We ran DFT-LDA on the point defect Pb(Au) (site 2 of 2) in Tl2Au4S3 (space group Pmmn, No. 59) (1 out of 16) (remark: doubtful: it includes the strain energy of another functional's geometry) and found that its substitution energy is 0.7 eV. When the point defect In(Ga) in CaGa2As2 (space group P6_3/mmc, No. 194) (1 out of 28) is calculated with HSE06 hybrid DFT, the substitution energy is 0.2 eV. We ran PET-OMAD-S (machine-learned potential) on the point defect Si(Ga) in In3Ga2AlAs6 (space group Pmm2, No. 25) (1 out of 4) and found that its substitution energy is 0.8 eV. We ran r²SCAN+SOC on the point defect Sb(Ge) (site 1 of 5) in VMo3Ge5Si3 (space group Pm, No. 6) (1 out of 10) (remark: doubtful: it includes the strain energy of another functional's geometry) and found that its substitution energy is 0.4 eV. We ran HSE06 hybrid DFT on Au substituting for W in WV2O6 (space group P42/mnm) (1 in 4) (remark: doubtful: the cell isn't fully relaxed) and found that its substitution energy is 8.5 eV. We ran r²SCAN+rVV10 on the point defect S(Se) (site 1 of 3) in Ag3PSe4 (space group Pmn2_1, No. 31) (1 out of 16) (remark: doubtful: it includes the strain energy of another functional's geometry) and found that its substitution energy is -0.3 eV. We ran r2SCAN meta-GGA on Na substituting for Ta in CuAl2-type Ta2Ni (space group I4/mcm) (1 in 16) and found that its substitution energy is 3.6 eV. We ran r2SCAN meta-GGA on In substituting for Si in Ta5B2Si (space group Fmmm) (1 in 4) and found that its substitution energy is 3.4 eV. We ran r2SCAN meta-GGA on the point defect Ga(Zn) in Cu4ZnAl (space group C2/m, No. 12) (1 out of 6) and found that its substitution energy is 0.0 eV. When the point defect La(Ba) (site 3 of 4) in Ba7In3O2 (space group P2/m, No. 10) (1 out of 14) is calculated with PET-MAD-S 1.6 (machine-learned potential), the substitution energy is -0.2 eV. When the point defect Ta(W) (next to 8 W) in ordered W0.75Mo0.25 (space group Fm-3m, No. 225) (1 out of 24) is calculated with HSE06 hybrid DFT (remark: doubtful), the substitution energy is -0.5 eV. When the point defect Bi(Sb) in Y3Cu3Sb4 (space group I-43d, No. 220) (1 out of 16) is calculated with PET-MAD-S 1.6 (machine-learned potential), the substitution energy is 0.7 eV. When the point defect Ta(Nb) in foordite (tin niobate) (1 out of 8) is calculated with DFT (PBEsol), the substitution energy is -0.6 eV. We ran vdW-DF2 on the point defect Co(Rh) in Hf2Ti3Rh (space group R-3m, No. 166) (1 out of 4) and found that its substitution energy is 0.9 eV. We ran AM05 on the point defect Sb(Bi) in MoBiF6 (space group R-3, No. 148) (1 out of 4) (remark: doubtful: it includes the strain energy of another functional's geometry) and found that its substitution energy is 0.6 eV. We ran rVV10 on the point defect I(Te) in ordered W0.5Mo0.5Se1.5Te0.5 (space group P-3m1, No. 164) (1 out of 8) (remark: doubtful: the cell isn't fully relaxed) and found that its substitution energy is 0.9 eV. We ran SevenNet-l3i5 (machine-learned potential) on the point defect Ir(W) in chi-WCo3 (1 out of 6) and found that its substitution energy is 0.7 eV. We ran HSE06 hybrid DFT on the point defect Sn(Sb) (next to 1 Au, 2 Pt and 1 Sb) in Pt3AuSb8 (space group R-3, No. 148) (1 out of 16) (remark: doubtful: it includes the strain energy of another functional's geometry) and found that its substitution energy is -0.1 eV. When Ge substituting for Si (4-fold site) in IrNiSi4 (space group R-3m) (1 in 16) is calculated with HSE06 hybrid DFT (remark: doubtful: it includes the strain energy of another functional's geometry), the substitution energy is 0.6 eV. When the point defect Nb(Bi) in tetragonal scheelite bismuth vanadate (space group I4_1/a, No. 88) (1 out of 4) is calculated with AM05 (remark: doubtful: it includes the strain energy of another functional's geometry), the substitution energy is -1.6 eV. When the point defect Pt(Pd) (8-fold site) in Pd4CuIn3 (space group P4/mmm, No. 123) (1 out of 16) is calculated with TM (remark: doubtful: it includes the strain energy of another functional's geometry), the substitution energy is 0.2 eV. We ran HSE06 hybrid DFT on V substituting for Ti in Cs2TiP2 (space group Ibam) (1 in 6) and found that its substitution energy is 0.9 eV. When As substituting for Se (site 2 of 2) in MoSeTe (space group Imm2) (1 in 8) is calculated with r2SCAN meta-GGA (remark: doubtful: it includes the strain energy of another functional's geometry), the substitution energy is 1.4 eV. We ran vdW-DF-C09 on Re substituting for Ta in L12 TaCo3 (space group Pm-3m) (1 in 8) (remark: doubtful: it includes the strain energy of another functional's geometry) and found that its substitution energy is 0.8 eV.